Calculated properties

tetragonal CeMn(AsO4)2 (I-4m2); r²SCAN+U; rms displacement of Ce along c at 298 K: 0.062 angstrom; r.m.s. amplitude of thermal vibration of Ce transverse to the c-axis at T = 298 K: 0.071 angstrom; rms displacement of Mn along c at 298 K: 0.098 angstrom; r.m.s. amplitude of thermal vibration of Mn transverse to the c-axis at T = 298 K: 0.098 angstrom; rms displacement of As along c at 298 K: 0.063 angstrom; r.m.s. amplitude of thermal vibration of As transverse to the c-axis at T = 298 K: 0.079 angstrom